Calculated properties

crystal; space group; system; method; remark; result
single O2 molecule in an interstitial position in low-density (4.75 g/cm³) amorphous InGaZnO4; -; mean over sites beside voids; DFT-r2SCAN; "a learned potential made the glass; not checked against measurements, and a related check on crystals missed"; "charge-state transition level (0/−2) under the CBM 0.10 eV; charge-state transition level (0/−1) under the CBM 0.34 eV; charge-state transition level (−1/−2) under the CBM -0.13 eV"
ordered Sc0.125Al0.875N; Cm; P_i center, ordered alloy; r²SCAN with HSE06 band edges; "a lower state may be missing; the guest may have taken a host atom's site; not converged with the cell's size; a charge may not be stable; the host's gap may be too narrow"; charge-state transition level (−1/−3) under the CBM 0.16 eV
O-vacancy defect in an a-Ga-Zn-O film composition of Ga:Zn = 1:5 (atomic); -; mean across sites; HSE06 (relaxed in HSE06); "a learned potential made the glass; not checked against measurements; the RPA puts such levels lower in energy"; "charge-state transition level (+2/0) under the CBM 0.32 eV; +2/0 defect level depth below the conduction band edge (positive = below EC), after any hop to a lower-energy site in each charge state 0.16 eV"
tetragonal lead titanate; -; As_Pb center; DFT-HSE06; "the host's gap is unsure; this method missed its lab check"; charge-state transition level (+1/0) under the CBM 0.34 eV
V_O filled by one H in amorphous In-Mg-O, In:Mg = 5:1; -; mean across sites; DD-PBE0; "a learned potential made the glass; not checked against measurements; only 6 of 12 sites gave a value; leaves out sites that trap nothing, so probably too deep for the whole film; some of its traps are shallow in r2SCAN, and may ionise in a larger cell"; "charge-state transition level (+1/−1) under the CBM -0.73 eV; +1/-1 defect level depth below the conduction band edge (positive = below EC), after any hop to a lower-energy site in each charge state -0.83 eV"
O interstitial in 2:1:2 (In:Ga:Zn) amorphous In-Ga-Zn oxide; -; site hosting a peroxide anion at net defect charge 0, cation–O distances 1.95 Å (Zn) and 2.14 Å (In) for one atom, 2.17 and 2.34 Å (both In) for the other; HISS; "a learned potential made the glass; not checked against measurements, and a related check on crystals missed; a single hole may be bound too weakly; one site in one model"; charge-state transition level (0/−1) under the CBM 0.54 eV
O interstitial in an amorphous Ga-Zn mixed oxide (Ga:Zn = 1:1 by moles of metal); -; at a site where it rests at charge 0 as a peroxide ion, with O bonded to Zn at 1.96 Å, Zn at 2.07 Å, and O bonded to Zn at 2.03 Å, Zn at 2.16 Å, Zn at 2.19 Å, Zn at 2.42 Å; DD-PBE0; "a learned potential made the glass; not checked against measurements, and a related check on crystals missed; a single hole may be bound too weakly; one site in one model; may include the glass's own relaxation; a lower form of another sort isn't counted"; "charge-state transition level (0/−1) under the CBM 1.50 eV; charge-state transition level (−1/−2) under the CBM 2.67 eV; charge-state transition level (0/−1) referenced to the VBM 2.54 eV; charge-state transition level (−1/−2) referenced to the VBM 1.37 eV"
Ga_B next to an adsorbed H atom in freestanding single-layer h-BN; -; -; dielectric-dependent range-separated hybrid r²SCAN; "the conduction band edge is a weakly bound state; such values missed their lab check"; "charge-state transition level (+1/0) under the CBM 5.52 eV; charge-state transition level (0/−1) under the CBM 3.86 eV"
N dopant at the O site of amorphous Ga-Zn-O with cation ratio Ga:Zn = 1:2; -; fourfold O site in the pristine host, with Ga at 1.85 Å and Zn at 2.01, 2.01 and 2.10 Å; HISS; "a learned potential made the glass; not checked against measurements, and a related check on crystals missed; a single hole may be bound too weakly; one site in one model; may include the glass's own relaxation"; "charge-state transition level (+1/0) under the CBM 2.01 eV; charge-state transition level (0/−1) under the CBM 2.13 eV; charge-state transition level (+1/0) referenced to the VBM 1.69 eV; charge-state transition level (0/−1) referenced to the VBM 1.56 eV"
interstitial O in amorphous In-Zn oxide (In:Zn = 5:1); -; at a site where it rests at charge 0 as a peroxide ion, with O bonded to Zn at 1.95 Å, In at 2.36 Å, and O bonded to Zn at 2.12 Å, In at 2.15 Å; DFT-HSE06; "a learned potential made the glass; not checked against measurements, and a related check on crystals missed; a single hole may be bound too weakly; one site in one model; includes a lasting rearrangement of the glass"; "charge-state transition level (0/−1) under the CBM -0.11 eV; charge-state transition level (0/−1) referenced to the VBM 2.02 eV"
H interstitial in an amorphous In-Si mixed oxide (In:Si = 5:1 by moles of metal); -; structure 1, 155 atoms per cell; DFT-r2SCAN; "a learned potential made the glass; not checked against measurements; the RPA puts such levels lower in energy"; (+1/-1) CTL below the CBM (minimum-energy site for each charge, hydridic H only at -1) -1.04 eV
F_O in amorphous In-Ga-Zn-O (In:Ga:Zn = 3:1:2); -; O site, d(O–In) = 2.08, 2.16, 2.20, 2.28 Å in the pristine structure; DFT-HSE06; "a learned potential made the glass; not checked against measurements; one site in one model; one of its charges may have a lower form"; charge-state transition level (+1/−1) under the CBM -0.71 eV